Relaxed structures from a DFT study of the gas-phase abstraction MoF5 + SiCl3 → MoF4 + SiCl3F

They can include metastable forms and fragments. Learned potentials proposed many of the starting structures.

The products' complex (3 Cl, 5 F, 1 Mo and 1 Si atoms, triplet), relaxed in ωB97X-D3(BJ):
10
pbc="F F F"
Mo 0.174 1.504 0.82
F -0.908 2.595 -0.204
F 0.492 2.651 2.26
F -0.635 0.112 1.745
F 1.92 1.254 0.263
F -0.246 0.017 -0.948
Cl 1.277 -2.169 0.241
Si -0.212 -1.603 -0.966
Cl 0.136 -2.119 -2.869
Cl -1.998 -2.241 -0.342

The reactants' complex (3 Cl, 5 F, 1 Mo and 1 Si atoms, triplet), relaxed in ωB97X-D3(BJ):
10
pbc="F F F"
Mo -1.198 -0.667 0.376
F -2.784 -0.495 -0.583
F -1.543 0.883 1.254
F -1.937 -1.895 1.496
F 0.471 -0.749 1.288
F -0.5 -1.72 -0.922
Cl 2.745 2.853 -0.733
Si 1.849 1.121 -0.151
Cl -0.001 1.132 -1.185
Cl 2.898 -0.463 -0.84
